* Si-terminated MnP-type PdSi(001) with a flat, clean surface, cut with its top layer 0.73 Å above the next (Pd) layer, primitive surface cell: r²SCAN (remark: not checked against measurements) fraction of electrons reflected into another band 0.12
* clean Al-terminated ScAl(100) surface (CsCl-type structure), primitive surface cell: r²SCAN (remark: not checked against measurements) fraction of electrons reflected into another band 0.01
* clean and atomically smooth fcc Rh(322) surface, primitive surface cell: r²SCAN (remark: not checked against measurements) fraction of electrons reflected into another band 0.40
* clean Al-terminated Ru2Al3(101) surface (Os2Al3-type structure), cut with its top layer 0.60 Å above the next (Ru) layer, primitive surface cell: r²SCAN (remark: not checked against measurements) fraction of electrons reflected into another band 0.34
* D019 Al3Y(0001) with a flat, clean surface, primitive surface cell: r²SCAN (remark: not checked against measurements) fraction of electrons reflected into another band 0.20
* bcc W(110) with an ordered adlayer of one O atom per primitive surface cell, primitive surface cell: r²SCAN (remark: not checked against measurements; the layer's order was imposed; the layer has no moiré or disorder to scatter from) fraction of electrons reflected into another band 0.06
* Ti-terminated L10 TiAl(110) with a flat, clean surface, primitive surface cell: r²SCAN (remark: not checked against measurements; a lower electronic state was found but not used) fraction of electrons reflected into another band 0.01
* clean Si-terminated IrSi(101) surface (MnP-type structure), cut with its top layer 0.52 Å above the next (Si) layer, termination variant 1, primitive surface cell: r²SCAN (remark: not checked against measurements) fraction of electrons reflected into another band 0.19
* clean and atomically smooth fcc Cu(331) surface, primitive surface cell: r²SCAN (remark: not checked against measurements) fraction of electrons reflected into another band 0.00
* flat, adsorbate-free Al-terminated (0001) surface of P6322-Al5W, primitive surface cell: r²SCAN (remark: not checked against measurements) fraction of electrons reflected into another band 0.02
* C49 TiSi2(001) with a flat, clean surface, primitive surface cell: r²SCAN (remark: not checked against measurements) fraction of electrons reflected into another band 0.08
* hcp Ru(0001) with an ordered adlayer of one H atom per primitive surface cell, primitive surface cell: r²SCAN (remark: not checked against measurements; the layer's order was imposed; the layer has no moiré or disorder to scatter from) fraction of electrons reflected into another band 0.06
* fluorite PtAl2(110) with a flat, clean surface, primitive surface cell: r²SCAN (remark: not checked against measurements) fraction of electrons reflected into another band 0.18
* clean Si-terminated PtSi(001) surface (MnP-type structure), cut with its top layer 0.98 Å above the next (Si) layer, primitive surface cell: r²SCAN (remark: not checked against measurements) fraction of electrons reflected into another band 0.11
* Ni-terminated fluorite NiSi2(100) with a flat, clean surface, primitive surface cell: r²SCAN (remark: not checked against measurements) fraction of electrons reflected into another band 0.08
* clean Ru-terminated RuAl(210) surface (CsCl-type structure), primitive surface cell: r²SCAN (remark: not checked against measurements) fraction of electrons reflected into another band 0.37